DFT results

- Si0.5Ge0.5(100)-(2×1), with one Cl on each dimer atom, reaction Si2H6 → SiH2(SiH3)* + H* (opening one of the surface's Si-Ge bonds), 1.22 nm² cell, gas at 10 Pa: transition-state theory on HSE06-D3(BJ)//r²SCAN+rVV10 (remark: r2SCAN+rVV10 missed its lab check on sticking probabilities; a lower path may exist; a lower, reacted state exists; one random arrangement of the alloy; the product can fall back, so it assumes a further step that takes 1 s; with estimated vibrations) log10 of the net rate per site in s⁻¹, ignoring competing reactions (150 °C) -18.9, log10 of the net rate per site in s⁻¹, ignoring competing reactions (250 °C) -15.2, log10 of the net rate per site in s⁻¹, ignoring competing reactions (350 °C) -13.5, log10 of the net rate per site in s⁻¹, ignoring competing reactions (450 °C) -13.3
- gaseous W(N2), name: (dinitrogen)tungsten: PBE0-D3(BJ)//ωB97X-D3(BJ) (remark: not checked against measurements; includes a large, rough spin-orbit shift; a ground state's spin is unsure) vertical ionization energy 6.86 eV, adiabatic ionization energy 6.90 eV, vertical electron affinity 0.68 eV
- CH$_{3}$OH(ad) → CH$_{2}$OH(ad) + H(ad) on EtCp/Ru(0001) (EtCp precoverage 1.3 × 10¹⁴ cm⁻²), 1.59 nm² surface supercell: RPBE//rev-vdW-DF2 (remark: not checked against measurements) reaction energy (each species adsorbed separately) 0.42 eV
- reaction (MeCp)* → cyclo[C(CH2)CHCHCHCH]* + H* on Sc/Si-terminated ScSi(010) (axes c < a < b): optB88-vdW//rev-vdW-DF2 (remark: the same calculation in rev-vdW-DF2 missed its lab check) activation barrier from the adsorbed reactant 0.99 eV
- aluminum (Fm$\bar{3}$m), (111) cleavage through a layer of substitutional Ir on Al sites, 1 Ir per 4 primitive in-plane unit cells (planar density 3.63 × 10¹⁴ cm⁻²), electrically neutral cell, fracture plane between layers initially 2.30 Å apart: r²SCAN+rVV10 on r²SCAN geometries (remark: not checked against measurements) change in the rigid work of separation per Ir atom (from the pure crystal's) 0.63 eV, peak traction (in rigid separation, estimated at r2SCAN's peak opening) 17.2 GPa, relative change in the peak traction (from the pure crystal's, estimated at r2SCAN's peak opening) 23.0 %
- clean TiN(100) versus NH$_{2}$/NH-terminated amorphous Si$_{3}$N$_{4}$ (4.3 and 4.3 nm⁻², respectively), initial uptake of bis(cyclopentadienyl)ruthenium after the inhibitor aniline (100 Pa; a full layer wherever it stays), under 10 Pa of precursor: transition-state theory on r²SCAN+rVV10 (no better than guessing on published processes) (remark: this method missed its lab check on sticking probabilities; first steps on ideal surfaces, not a film's selectivity; one patch of a glass that a learned potential made; the slab has a lower form; this approach missed its lab check on selectivity; uptake on TiN(100) may be too low) log10 of the uptake rate on TiN(100) over that on Si3N4 (150 °C) -16.9, log10 of the uptake rate on TiN(100) over that on Si3N4 (250 °C) -13.5, log10 of the uptake rate on TiN(100) over that on Si3N4 (350 °C) -11.1
- MoSi$_{2}$ (C11b), (103)[010] symmetric tilt grain boundary: PBEsol (remark: not checked against measurements) grain boundary energy 0.746 J/m²
- Ge(111)-H surface, reaction SiHCl3(g) + H* → SiHCl2* + HCl(g) (exchange with a surface group; the two bonds swap partners) at a surface Ge atom, surface cell area 1.25 nm²: r²SCAN+rVV10 zero-point correction to the activation barrier (from the adsorbed state) -0.07 eV, zero-point correction to the transition-state energy (relative to the separated reactants) -0.06 eV, zero-point correction to the adsorption energy before reaction 0.01 eV, zero-point correction to the reaction energy (from the separated reactants to the separated products) -0.05 eV
- Dy2O3 (Ia-3), interstitial F: DD-RSH-CAM distance from the F atom to its nearest neighbour, O (charge +1) 1.42 Å, distance from the F atom to its nearest neighbour, Dy (charge 0) 2.33 Å, distance from the F atom to its nearest neighbour, Dy (charge -1) 2.33 Å
- Sr + Pt system (two neutral atoms in free space), lowest electronic state found, relative to the separated-atom limit: scalar-relativistic r²SCAN (remark: not checked against measurements) interaction energy (0.8 Å apart) 640.1 eV, interaction energy (0.9 Å apart) 387.8 eV, interaction energy (1 Å apart) 237.1 eV
- polar orthorhombic (space group No. 29) ZrO$_{2}$ with Ge on 3.12% of cation sites and uncompensated V_O on 3.12% of the O sublattice, unstressed, one Zr$_{31}$GeO$_{62}$ special quasi-random structure, single-domain, long axis labelled 1, positive 3 along the polarization relative to the fluorite parent phase: LDA (remark: not checked against measurements) elastic constant C44 81 GPa, elastic constant C55 86 GPa, elastic constant C66 115 GPa
- reaction 1/2 [Ta(CH3O)5]2(g) + 14 AlH(CH3)2(g) → Al3Ta(s) + 5 Al(CH3O)(CH3)2(g) + 6 Al(CH3)3(g) + 7 H2(g): ωB97M-V with measured sublimation enthalpies and rev-vdW-DF2's formation energy of the solid (remark: this method missed its lab check) reaction enthalpy at 298 K -7.17 eV
- fluorinated α-Al2O3(0001), with 15.3 bridging F per nm², after replacing 0.7 O per nm² by 2 F each, removal of one surface atom as AlF3(g), 1.37 nm² cell: rev-vdW-DF2//r²SCAN+rVV10 (remark: not checked against measurements; a rebuilt layer, which a real surface needn't reach; an upper bound) removal energy (at the easiest site found, with any ligands taken from the surface) 3.27 eV
- the aqueous conversion of [VO2F2]⁻ (tetrahedral, singlet) to [VO2F2(H2O)2]⁻ (octahedral, singlet), balanced by liquid water: PBE0-D3(BJ)/SMD//B3LYP-D4 with no outer waters (remark: not checked against measurements) standard Gibbs energy change at 25 °C 44.7 kJ/mol
- β-Si$_{3}$N$_{4}$(0001) with NH$_{2}$ and NH coverages of 6.0 and 6.0 nm⁻², etch step (*N)2(*NH)Si(OH) + HF(g) + H2O(g) → (*N)2(*NH)SiF + H2O(g) + H2O(g) (HF replacing OH, with H2O as the proton's relay), 1.50 nm² supercell: transition-state theory on RPBE//r²SCAN+rVV10 (remark: r2SCAN+rVV10 missed its lab check on barriers; a higher saddle may lie on the way) log10 of the rate constant of crossing the barrier in s⁻¹ (from the adsorbed state, 25 °C) -21.9, log10 of the rate constant of crossing the barrier in s⁻¹ (from the adsorbed state, 250 °C) -7.6, log10 of the rate constant of crossing the barrier in s⁻¹ (from the adsorbed state, 600 °C) -0.1
- gaseous RuOF4, name: tetrafluorooxoruthenium: ωB97M-V//ωB97X-D3(BJ) (remark: not checked against measurements; a ground state's spin is unsure) adiabatic electron affinity 4.51 eV
- gallium nitride (P6$_{3}$mc), periodically ordered alloy containing 1 Sc_Ga per 2 Ga lattice sites, hexagonal wurtzite, P3m1-symmetric GaScN$_{2}$ cell with no net charge, containing pure Sc (0001) atomic layers: RPBE mean lattice constant a (of the host's cell) 3.413 Å, mean lattice constant c (of the host's cell) 5.355 Å
- fluorinated rutile SnO2(110), with 9.3 F per nm², ligand transfer F* + AlCl(CH3)2 → CH3* + AlFCl(CH3), which hands CH3 to a top Sn atom (originally bonded to 5 O and 1 F), 1.29 nm² cell: transition-state theory on HSE06-D3(BJ)//r²SCAN+rVV10 (remark: r2SCAN+rVV10 missed its lab check on barriers; a barrierless path may exist; a higher saddle may lie on the way; a lower path may exist; much of the barrier may be the way back from a partly reacted state; other bonds change too; sensitive to the slab's thickness; the path was followed in a higher electronic state) log10 of the rate of crossing the barrier in s⁻¹ (from the gas at 1 Torr, per free site, 350 °C) -0.7
- amorphous InGaZnO4, Zn atom (bonded to 4 O at 1.91 to 2.14 Å), defect-free, quenched sample 1: r²SCAN (remark: such values missed their lab check; a learned potential made the glass) quadrupole coupling C_Q of ⁶⁷Zn 25.0 MHz, field-gradient asymmetry η 0.60
- aqueous [Ru(S2O3)(H2O)5]⁺, octahedral, doublet, ligand bound by 1 S; ligand, in any protonation state: thiosulfate: B3LYP-D4/C-PCM with 12 explicit outer waters mean bond length from Ru to the ligand's S 2.272 Å, mean bond length from Ru to water 2.104 Å, number of hydrogen bonds donated to the outer waters 8, number of hydrogen bonds accepted from the outer waters 5
- a shorted capacitor of wurtzite Al0.67Sc0.33N (0001) between Ti-ended TiN(111) electrodes, 16 cation planes thick, ordered alloy with zigzag chains of the rarer cation, rock-salt TiN strained to fit the film, abrupt single-domain model, planes counted from the interface that the polarization points away from: r²SCAN+rVV10 (remark: not checked against measurements; the electrode is strained by up to 5.6%) density of states at the Fermi level in cation plane 13 0.00021 per eV per cation, density of states at the Fermi level in cation plane 14 0.0011 per eV per cation, density of states at the Fermi level in cation plane 15 0.0073 per eV per cation, density of states at the Fermi level in cation plane 16 0.025 per eV per cation
- amorphous In-Ga-Zn-O (In:Ga:Zn = 1:2:1), In atom (with a share of the trapped electrons; neighbours O at 2.18, 2.22, 2.32 and 2.38 Å; nearest metal Zn at 2.67 Å; 1.62 Å from the defect) at an O vacancy holding one H (charge -1; as H on metal; the missing O was bonded to 3 Ga; nearest metals In at 1.6 Å, Zn at 1.7 Å, In at 2.6 Å, Ga at 2.7 Å and Zn at 3.9 Å): r²SCAN ΔSCF (remark: not checked against measurements; a learned potential made the glass; metals trap two of the electrons, and in HSE06 such forms are almost never as stable as charge +1; without the cell's charged background, about 0.2 eV higher per unit of positive charge) core-level In 3d binding-energy shift (relative to its element's mean in the defect-free film) -0.30 eV
- polar orthorhombic (Pca21) ZrO$_{2}$ with Y on 6.25% of the cation sites and Nb on 6.25% of the cation sites, Zr$_{28}$Y$_{2}$Nb$_{2}$O$_{64}$ SQS (one configuration), (001) film strained biaxially by -2%, collective polarization reversal, o-t-o path: LDA (remark: not checked against measurements) switching barrier 29.4 meV per formula unit, energy of the reversed state relative to the start, with the dopants left in place -3.5 meV per formula unit, spontaneous polarization (half the charge switched along c) 61.2 μC/cm²
- OH adsorbed on TiN(111), with a full layer of O in the places of the next N, coverage 1.08 per nm², intact: r²SCAN+rVV10 (remark: not checked against measurements; an idealized termination; a bond of the surface opens) adsorption energy (negative if bound) -3.87 eV
- the gas-phase reaction Fe(C6H6)(chd) → Fe(C6H6) + chd, chd: 1,3-cyclohexadiene: PBE0-D3(BJ) shortest Fe-C distance to the leaving ligand in the reactant 1.986 Å, longest Fe-C distance to the leaving ligand in the reactant 2.039 Å, total Wiberg-Mayer bond order to the leaving ligand 1.93, Bader charge on the leaving ligand in the reactant -0.49 e, electronic dissociation energy to unrelaxed fragments 406 kJ/mol
- organosilica glass (SiCOH) with equimolar CH3 and Si (model composition Si$_{22}$C$_{22}$O$_{33}$H$_{66}$), one Xe atom, one amorphous cell, at the diffusion path's bottleneck, nearest atom 1.77 Å from its center in the gas-free matrix, minimum penetrant–matrix distance Xe–H 2.82 Å: r²SCAN on r²SCAN+rVV10 geometries (remark: not checked against measurements; the glass is a bond-switching model) barrier to permeation (highest point of the easiest path through the glass, relative to the free gas) 0.53 eV, barrier to diffusion (highest point of the easiest path through the glass, relative to the lowest site) 0.46 eV
- monoclinic ZrO2 (P21/c), F on O's site next to Ge on Zr's site, charge -1, on the O site with 3 Zr at 2.05 to 2.16 Å, atom: Zr with 6 O at 2.05 to 2.25 Å and 1 F at 2.21 Å, 2.2 Å from the defect: r²SCAN ΔSCF (remark: such values missed their lab check, which had only other elements) core-level Zr 3d binding-energy shift (relative to the perfect crystal) -0.12 eV, initial-state part of the Zr 3d shift (relative to the perfect crystal) -0.08 eV, final-state (screening) part of the Zr 3d shift (relative to the perfect crystal) -0.04 eV
- AlN (wurtzite), Sc content 33.3% of all cation sites, adjacent basal planes filled in turn by Sc, σ = 0, Al$_{32}$Sc$_{16}$N$_{48}$ cell, lowest unconstrained +P → −P path found for 48 f.u.: r²SCAN+rVV10 (remark: not checked against measurements) switching barrier 61.9 meV per formula unit
- one Bi atom on free-standing monolayer 1T-SnS2 with two S vacancies, one in each face and as close as they can be: RPBE on r²SCAN+rVV10 geometries (remark: not checked against measurements) barrier to pass through the sheet from where it lands 1.91 eV, barrier to pass through the sheet from its deepest site 1.91 eV
- polar orthorhombic (Pca21) ZrO2 with Ti on 12.5% of the cation sites, stress-free, one quasi-random Zr28Ti4O64 cell, single domain, axis 1 the long one and 3 along the polarization as counted from fluorite: HSE06 (remark: not checked against measurements) piezoelectric constant d33,f of a clamped film (along c) -9.13 pm/V
- Al(C2H5)3F adsorbed on Al-terminated γ-TiAl(110): rev-vdW-DF2 net Bader charge on the adsorbate -0.99 e, work function change on adsorption (one adsorbate per 1.37 nm²) 0.33 eV, highest harmonic wavenumber of the adsorbate 3000 cm-1
- an extra K atom in borophosphosilicate glass with three B and two P to 14 Si, charge +1, Fermi level at mid-gap, mean over cells' lowest sites: r²SCAN+rVV10 on r²SCAN geometries (remark: not checked against measurements; the glass is a bond-switching model) solution energy (against bulk K) -2.91 eV, solution energy (against a free K atom) -3.82 eV